Simulation summary

NaHg2O2Cl (space group P6222) was studied in r2SCAN meta-GGA, where its in-plane (ab) electron effective mass equals 0.48 mₑ and its electron effective mass along c equals 1.2 mₑ.
Within r2SCAN+rVV10, indium sulfide (space group Cm, monoclinic) is found to have a m_e* at 3° from the (100) plane normal of 0.39 mₑ, an effective electron mass in the b direction of 0.41 mₑ and an electron effective mass m_e* at 3° from c of 0.48 mₑ.
Within r2SCAN meta-GGA, strontium orthotellurate (space group P-1, triclinic) is found to have a m_e* (15° from c*) of 0.52 mₑ, an electron m* at 22° relative to [1−10] of 0.54 mₑ and an electron m* at 26° relative to [110] of 0.55 mₑ.
Sr3Al2PuO9 (space group P-3m1) was studied in r2SCAN meta-GGA, where its in-plane (ab) electron effective mass equals 11 mₑ and its electron effective mass along c equals 32 mₑ.
Within r2SCAN+rVV10, C12H10Cl2CsN2O4 (space group P-1, triclinic) is found to have an effective mass of electrons along the crystallographic a axis of 0.61 mₑ and an effective electron mass in the b direction of 36 mₑ.
Within r2SCAN+rVV10, Ag2CaSiSe4 (space group I222, orthorhombic) is found to have an effective mass of electrons along the crystallographic a axis of 0.15 mₑ, an electron effective mass along c of 0.24 mₑ and an effective electron mass in the b direction of 0.43 mₑ.
Within r2SCAN meta-GGA, PdAgCaF6 (space group C2/c, monoclinic) is found to have an electron m* at 15° relative to [101] of 3.5 mₑ, an effective electron mass in the b direction of 7.0 mₑ and an electron m* at 11° relative to [10−1] of 26 mₑ.
tin(II) iodide (space group P63mc, hexagonal) was studied in r2SCAN+rVV10, where its in-plane (ab) electron effective mass equals 0.27 mₑ and its electron effective mass along c equals 1.6 mₑ.
Within r2SCAN meta-GGA, NaCsSiF6 (space group P312, trigonal) is found to have an in-plane (ab) electron effective mass of 0.59 mₑ and an electron effective mass along c of 0.71 mₑ.
MoGd2LiO6 (space group C2/m, monoclinic) was studied in r2SCAN+U, where its m_e* (2° from [100]) equals 3.6 mₑ, its effective electron mass in the b direction equals 7.8 mₑ and its m_e* (2° from c*) equals 21 mₑ.
Within r2SCAN meta-GGA, Ac2ClF5 (space group Immm) is found to have an electron effective mass along c of 0.44 mₑ, an effective mass of electrons along the crystallographic a axis of 0.47 mₑ and an effective electron mass in the b direction of 0.75 mₑ.
Rb2NpPuSe4 (space group P2/m) was studied in r2SCAN+rVV10, where its effective electron mass in the b direction equals 3.4 mₑ and its m_e* at 8° from the (100) plane normal equals 44 mₑ.
GaCdCl4 (space group P-1, triclinic) was studied in r2SCAN+rVV10, where its m_e* (28° from [100]) equals 0.68 mₑ, its electron effective mass at 11° from the normal to the ac plane equals 0.73 mₑ and its electron effective mass m_e* at 18° from c equals 0.90 mₑ.
Tl(H2)(SH) (space group Pmc21) was studied in r2SCAN+rVV10, where its effective mass of electrons along the crystallographic a axis equals 0.45 mₑ, its electron effective mass along c equals 0.46 mₑ and its effective electron mass in the b direction equals 0.76 mₑ.
Ga3O3N (space group Pm) was studied in r2SCAN meta-GGA, where its effective electron mass in the b direction equals 0.26 mₑ, its m_e* (5° from c*) equals 0.27 mₑ and its m_e* (5° from [100]) equals 0.28 mₑ.
Within r2SCAN meta-GGA, RuSnAcO6 (space group P-31c, trigonal) is found to have an in-plane (ab) electron effective mass of 2.6 mₑ and an electron effective mass along c of 23 mₑ.
Within r2SCAN meta-GGA, Rb5SbO5 (space group C2, monoclinic) is found to have an electron effective mass m_e* at 4° from c of 0.41 mₑ, a m_e* at 4° from the (100) plane normal of 0.42 mₑ and an effective electron mass in the b direction of 0.50 mₑ.
Within r2SCAN meta-GGA, BiLaSrBaO6 (space group P222, orthorhombic) is found to have an electron effective mass along c of 0.50 mₑ, an effective mass of electrons along the crystallographic a axis of 0.59 mₑ and an effective electron mass in the b direction of 0.60 mₑ.
Within r2SCAN+rVV10, C14H16O8S (space group P21) is found to have an effective mass of electrons along the crystallographic a axis of 1.5 mₑ and an effective electron mass in the b direction of 28 mₑ.
Within r2SCAN+U+rVV10, MnHF5 (space group C2/c, monoclinic) is found to have an electron effective mass along c of 0.81 mₑ and an effective electron mass in the b direction of 47 mₑ.
rubidium hexafluorogermanate (space group P63mc, hexagonal) was studied in r2SCAN meta-GGA, where its in-plane (ab) electron effective mass equals 0.62 mₑ and its electron effective mass along c equals 0.63 mₑ.
Within r2SCAN+rVV10, C22H20N6NiS4 (space group P-1, triclinic) is found to have an electron effective mass at 15° from the normal to the ac plane of 2.8 mₑ, a m_e* (19° from [100]) of 6.4 mₑ and a m_e* (10° from c*) of 36 mₑ.
Within r2SCAN+U+rVV10, Fe2MnKBr8 (space group P1, triclinic) is found to have an electron m* at 7° relative to [1−10] of 2.4 mₑ and an electron m* at 7° relative to [110] of 16 mₑ.
Within r2SCAN+rVV10, C9H10CuN6O (space group P-1, triclinic) is found to have an electron m* at 15° relative to [10−1] of 37 mₑ.